Calculated properties

* half-Heusler ScNiBi [F-43m]: r2SCAN Poisson's ratio (Hill) 0.244, aggregate compressional wave velocity VP 4.577 km s⁻¹, vt (polycrystal) 2.663 km s⁻¹, Debye temperature ΘD from the average sound velocity 324.2 K
* WMoCo6 [P-6m2]: PBEsol a-axis length 5.040 Å, unit cell dimension c 4.035 Å, mass density 11.85 g/cm3, nearest-neighbor distance averaged over all atoms 2.462 Å, smallest first-neighbour distance of tungsten 2.515 Å, largest W–ligand distance in the first coordination shell 2.520 Å
* Bi [P4/nmm]: SCAN (remark: doubtful) DOS within ~0.2 eV of EF 0.549 states/eV per atom, Fermi-surface average of vF 14.00 10⁵ m/s
* gamma-CuI: r2SCAN calculated Eg 1.67 eV [lab value: band gap = 3.1 eV (zincblende)]
* VReSTe3 [P3m1], at 4 GPa: PBE+D3(BJ) atomic volume 19.7 Å^3/atom
* Ru2Cu [P4/mmm]: PBE atomic volume 15.6 Å^3/atom
* Na4AgAlSn2 [C2/m]: PBEsol formation energy -0.14 eV atom⁻¹
* TiVO4 [Cmmm], (001)-plane biaxial strain: +2%: PBE spin polarisation in the vicinity of the Fermi level 99.24 %, maximum local spin moment 0.974 Bohr magnetons, energy difference ΔE with respect to the unstrained lattice 8.020 meV/atom, average in-plane normal stress (+ tensile, − compressive) 6.312 GPa
* SrPbGe2O6 [P4/mmm], +1.5% [001] uniaxial strain: SevenNet-0 (machine-learned potential) atomic volume 11.7 Å^3/atom
* BaF2 [Fm-3m], in the unit cell of SrF2: PBEsol nearest-neighbor distance averaged over all atoms 2.496 Å, average of the 8 shortest interatomic distances from the Ba site 2.496 Å
* MoS2, 2D slab, -1.2% in-plane biaxial strain: RPBE electron affinity 4.03 eV
* Si2GeSn [P3m1], under biaxial strain of +2% in the (0001) plane, other dimensions fixed: GFN1-xTB (tight binding) energy difference ΔE with respect to the unstrained lattice 8.956 meV/atom, average in-plane normal stress (+ tensile, − compressive) 2.685 GPa
* Cr2O3 [R-3c], (0001)-plane biaxial strain: -1%: rigid-ion Morse (force field) energy difference ΔE with respect to the unstrained lattice 2.521 meV/atom, average in-plane normal stress (+ tensile, − compressive) -4.147 GPa
* CdNiS2 [R3m]: PBE (remark: without LO-TO splitting) ω_max(Γ) 317 cm⁻¹
* WSTe [Pm]: r²SCAN+D3(BJ) DOS within ~0.4 eV of EF 0.241 states/eV per atom
* Pb2SbNbO6 [Amm2], +2% biaxial strain in the (010) plane: MACE-MPA-0 (machine-learned potential) atomic volume 20.4 Å^3/atom
* La2Fe2Cd [Pbam]: PBE formation energy 0.00 eV atom⁻¹
* LiI [Fm-3m], at 1 GPa: GW (G0W0@PBE) calculated Eg 5.98 eV [lab value: LiI (Fm-3m) at ambient pressure: band gap = 5.9 eV]
* W2Mo2Se3Te5 [P3m1]: LDA (remark: doubtful: it includes the strain energy of another functional's geometry) formation energy -0.33 eV atom⁻¹
* WTe2, 2D slab, +1.6% in-plane biaxial strain: SevenNet-0 (machine-learned potential) energy difference ΔE with respect to the unstrained lattice 3.593 meV/atom, average in-plane stress σ2D (+ tensile, − compressive) 0.932 N/m
* VNbS4, 2D slab: r2SCAN (remark: doubtful: it includes the strain energy of another functional's geometry) formation energy -1.07 eV atom⁻¹
* AgLiClBr [P3m1], +1% biaxial strain in the (10-10) plane: PBE frequency of the lowest Γ-point optical mode (negative values denote imaginary frequencies) 39.25 cm⁻¹
* BaPbGe2O6 [P4/mmm]: SCAN atomic volume 11.7 Å^3/atom
* Nb6Ni16Si7 [Fm-3m]: PBE atomic volume 12.3 Å^3/atom